Simulation summary

compound, space group, functional, calculated energy by which the lowest direct gap exceeds the band gap with the DD-RSH-CAM functional [eV]
Ga2SiTe, I-42d, DD-RSH-CAM with spin-orbit coupling, 0.11